Calculated properties

1. GeAsSe (Pnna), +2.25% biaxial strain in the (001) plane, other dimensions held: rev-vdW-DF2 effective mass of electrons 0.30 m₀
2. RbKCdO2 (I4mm), +3% biaxial strain in the (001) plane, other dimensions held: DFT (PBEsol) effective mass of electrons 0.63 m₀
3. cubic lead hafnium oxide: DFT (PBEsol) effective mass of electrons 0.26 m₀
4. MoS<sub>4</sub>Te<sub>2</sub>W<sub>2</sub> (Cm): r2SCAN+D3(BJ) effective mass of electrons 0.66 m₀
5. O<sub>8</sub>PSc<sub>2</sub>V (I-4m2): vdW-DF3-opt2 effective mass of electrons 1.55 m₀
6. C<sub>5</sub>H<sub>5</sub>FIN (P2<sub>1</sub>/m), at 1.5 GPa: r2SCAN+D3(BJ) (remark: doubtful) effective mass of electrons 1.49 m₀
7. xenon (P6<sub>3</sub>/mmc): rVV10 effective mass of electrons 0.35 m₀
8. Ga<sub>4</sub>SnTe<sub>7</sub> (Pc): hybrid DFT (HSE06) (remark: doubtful) effective mass of electrons 0.31 m₀
9. Cl<sub>3</sub>OP (Pmn2<sub>1</sub>): rev-vdW-DF2 effective mass of electrons 1.21 m₀
10. Ge<sub>4</sub>Na<sub>2</sub>O<sub>9</sub> (Pca2<sub>1</sub>): vdW-DF-cx effective mass of electrons 0.38 m₀
11. cinnabar-type mercury(II) selenide (P3<sub>2</sub>21), +1.2% shear, axes [11-20] and [1-100]: HSE06+D3(BJ) effective mass of electrons 0.47 m₀; vs expt.: unstrained HgSe (zinc blende, F-43m): electron mass 0.03 m_e
12. Al<sub>2</sub>Be<sub>8</sub>CoIr (P-4m2), at 6 GPa: DFT (PBEsol) (remark: doubtful) effective mass of electrons 0.37 m₀
13. C<sub>4</sub>H<sub>20</sub>B<sub>4</sub>Br<sub>2</sub>N<sub>2</sub>O<sub>6</sub> (P-1), at 3 GPa: r2SCAN+D3(BJ)-ATM+SOC (remark: doubtful) effective mass of electrons 9.20 m₀
14. C<sub>3</sub>H<sub>12</sub>AlN (R3m), biaxial ε<sub>∥</sub> = +3.6%, (11-20) plane: v2-sregTM effective mass of electrons 1.59 m₀
15. C<sub>13</sub>H<sub>9</sub>BrN<sub>2</sub>O<sub>2</sub>S (P2<sub>1</sub>/c): r2SCAN+D3(BJ)-ATM effective mass of electrons 7.21 m₀
16. H3Te2 (P1): TASK effective mass of electrons 0.55 m₀
17. BeS<sub>3</sub>Se<sub>2</sub>Zn<sub>4</sub> (R3m): DFT (PBEsol) effective mass of electrons 0.16 m₀
18. CaOTeZn (P6<sub>3</sub>mc): DFT (r2SCAN) effective mass of electrons 0.27 m₀
19. GeO<sub>4</sub>Ti (I-4), biaxial ε<sub>∥</sub> = -0.75%, (001) plane: BEEF-vdW effective mass of electrons 2.32 m₀
20. Li<sub>3</sub>NbSeTe<sub>3</sub> (R3m): DFT (PBEsol) effective mass of electrons 1.32 m₀
21. KMnCl3 (Pm-3m), -1% biaxial strain in the (111) plane: HISS effective mass of electrons 0.35 m₀
22. K2ZrPoO6 (Fm-3m): hybrid DFT (HSE06) effective mass of electrons 0.34 m₀
23. AgCNO (P2<sub>1</sub>/m): r2SCAN+D3(BJ) effective mass of electrons 1.59 m₀
24. Cl<sub>4</sub>Li<sub>2</sub>Mg (Cmmm): AM05 effective mass of electrons 0.40 m₀